First-principles data

Calculations on LiSbS [P21/m] with HSE06 yield a theoretical E_g (with SOC) of 0.22 eV. Calculations on PtCoCaGe2 [I-4m2] with r²SCAN yield a net magnetic moment μ of 0.00 μB per atom.